First-principles data

crystal	system	theory	remark	net spin on the atom (in its Voronoi cell) [electrons]	net s spin on the atom (in its PAW sphere) [electrons]	net p spin on the atom (in its PAW sphere) [electrons]	net d spin on the atom (in its PAW sphere) [electrons]
silicon (Si)	Zn_Si-Cu_i pair, charge +1, spin 1, about C3v symmetry, nucleus: Si with 3 Si at 2.35 Å, 1 Zn at 2.55 Å and 1 Cu at 2.58 Å, with the most spin, mean of 3 alike	HSE06	the ground state is unsure; probably depends on the cell's size	0.207	0.008	0.087	0.002